crystal	case	method	result
alpha-gallium sesquioxide	neutral H interstitial defect, 40-atom cell	PBE	maximum change in position of a host atom 0.236 Å
M'-type yttrium orthotantalate	-	PBEsol	smallest interatomic separation 1.876 Å